Calculated properties

21R-SiC (space group R3m), +1.6% biaxial strain in the (0001) plane | PBE | directionally averaged hole effective mass (harmonic mean): 0.501 mₑ | total energy per atom referenced to zero strain: 9.261 meV atom⁻¹ | average in-plane stress (tensile positive): 8.639 GPa; vs expt.: unstrained SiC (phase not stated): hole mass = 1 m_e
TiPtS$_{4}$ (space group #10) | PBE (remark: doubtful: the gap is so narrow that the bands may be inverted) | directionally averaged hole effective mass (harmonic mean): 0.414 mₑ
Mg$_{3}$ZnO$_{4}$ (space group #65) | PBE+D3(BJ) (remark: doubtful) | directionally averaged hole effective mass (harmonic mean): 1.524 mₑ
YCl3, sheet, +1.5% biaxial strain in its plane | PBEsol (remark: doubtful) | directionally averaged hole effective mass (harmonic mean): 1.519 mₑ
Nb$_{3}$N$_{5}$ (space group #63), +1.2% uniaxial strain parallel to [100] | PBE | directionally averaged hole effective mass (harmonic mean): 0.587 mₑ | total energy per atom referenced to zero strain: 1.203 meV atom⁻¹ | uniaxial stress (+ tensile, − compressive): 2.580 GPa
Sc2In2AlBN6 (space group Cm) | PBE | directionally averaged hole effective mass (harmonic mean): 1.319 mₑ
TiGeO$_{4}$ (space group #47), +2% uniaxial strain parallel to [100] | PBE | directionally averaged hole effective mass (harmonic mean): 1.699 mₑ | total energy per atom referenced to zero strain: 4.613 meV atom⁻¹ | uniaxial stress (+ tensile, − compressive): 7.115 GPa
Cs3BrI2 (space group C2/m), +1% biaxial strain in the (010) plane | PBEsol | directionally averaged hole effective mass (harmonic mean): 1.082 mₑ | total energy per atom referenced to zero strain: 0.617 meV atom⁻¹ | average in-plane stress (tensile positive): 0.237 GPa
Pb$_{6}$SnS$_{7}$ (space group #148) | SCAN (remark: doubtful: the gap is so narrow that the bands may be inverted) | directionally averaged hole effective mass (harmonic mean): 0.104 mₑ
SeICl (space group R-3) | PBEsol | directionally averaged hole effective mass (harmonic mean): 0.768 mₑ
rorisite (CaFCl) (space group #129) | r2SCAN | directionally averaged hole effective mass (harmonic mean): 7.045 mₑ
Zn$_{3}$SeTe$_{2}$ (space group #156), biaxial ε$_{∥}$ = +1%, (0001) plane | r2SCAN | directionally averaged hole effective mass (harmonic mean): 0.299 mₑ | total energy per atom referenced to zero strain: 1.675 meV atom⁻¹ | average in-plane stress (tensile positive): 1.070 GPa
Ga$_{3}$PAs$_{2}$ (space group #44) | PBEsol | directionally averaged hole effective mass (harmonic mean): 0.118 mₑ | G$_{VRH}$: 46.50 GPa | Young's modulus (Voigt–Reuss–Hill average): 115.4 GPa | VRH Poisson's ratio: 0.241 | empirically estimated Vickers hardness: 7.022 GPa
open-framework silicon (Si24) (space group #63), 2 GPa | PBE | directionally averaged hole effective mass (harmonic mean): 0.300 mₑ; vs expt.: Si (Fd-3m) at ambient pressure: hole mass = 0.537 m_e
CdAlS$_{2}$Cl (space group #10), 3 GPa | r2SCAN+D3(BJ) | directionally averaged hole effective mass (harmonic mean): 0.876 mₑ
YScAl$_{4}$N$_{6}$ (space group #8), biaxial ε$_{∥}$ = +0.75%, (001) plane | SCAN | directionally averaged hole effective mass (harmonic mean): 0.513 mₑ
W$_{4}$SSe$_{7}$ (space group #156), +2.4% (0001) biaxial strain, out-of-plane dimension fixed | LDA | directionally averaged hole effective mass (harmonic mean): 0.944 mₑ
K4Cl3Br (space group Pmmm) | LAK | directionally averaged hole effective mass (harmonic mean): 1.017 mₑ
SrPbHfTiO$_{6}$ (space group #47), biaxial ε$_{∥}$ = +1.5%, (001) plane | PBEsol | directionally averaged hole effective mass (harmonic mean): 0.483 mₑ | total energy per atom referenced to zero strain: 5.627 meV atom⁻¹ | average in-plane stress (tensile positive): 4.812 GPa
octalithium plumbate (Li$_{8}$PbO$_{6}$) (space group #148), -1.6% uniaxial strain parallel to [0001] | WC (remark: doubtful) | directionally averaged hole effective mass (harmonic mean): 2.217 mₑ
tin(IV) bromide (SnBr$_{4}$) (space group #14), [010]–[001] shear strain: +2.25% | LAK (remark: doubtful) | directionally averaged hole effective mass (harmonic mean): 1.362 mₑ
Ba$_{2}$SnTiO$_{6}$ (space group #123), 8 GPa | r2SCAN | directionally averaged hole effective mass (harmonic mean): 1.082 mₑ
CdZnNb$_{2}$S$_{7}$ (space group #5) | PBEsol | directionally averaged hole effective mass (harmonic mean): 0.482 mₑ
cubic Ba$_{2}$BiTaO$_{6}$, +2% uniaxial strain parallel to [111] | r2SCAN | directionally averaged hole effective mass (harmonic mean): 0.363 mₑ | total energy per atom referenced to zero strain: 2.156 meV atom⁻¹ | uniaxial stress (+ tensile, − compressive): 2.090 GPa
Cd$_{2}$SSe, isolated sheet | LDA | directionally averaged hole effective mass (harmonic mean): 0.241 mₑ
ZnPbCl$_{6}$ (space group #148) | PBEsol+D3 (remark: doubtful) | directionally averaged hole effective mass (harmonic mean): 0.804 mₑ
Ga3AlP4 (space group R3m) | PBEsol | directionally averaged hole effective mass (harmonic mean): 0.234 mₑ
K$_{2}$AgBi (space group #63), uniaxial ε_[100] = +1.5%, ε$_{⊥}$ = 0 | GLLB-SC (remark: doubtful) | directionally averaged hole effective mass (harmonic mean): 1.694 mₑ
Mg4SeTe3 (space group R3m) | PBEsol | directionally averaged hole effective mass (harmonic mean): 0.449 mₑ
CsSb$_{2}$Se$_{4}$ (space group #2), biaxial ε$_{∥}$ = +2%, (001) plane | PBE+D3(BJ) | directionally averaged hole effective mass (harmonic mean): 0.681 mₑ | total energy per atom referenced to zero strain: 3.277 meV atom⁻¹ | average in-plane stress (tensile positive): 0.817 GPa
SnCdO$_{2}$ (space group #99) | PBE+D3(BJ) | directionally averaged hole effective mass (harmonic mean): 0.727 mₑ
Pb2TiSnO6 (space group I4/m) | r2SCAN (remark: doubtful) | directionally averaged hole effective mass (harmonic mean): 0.945 mₑ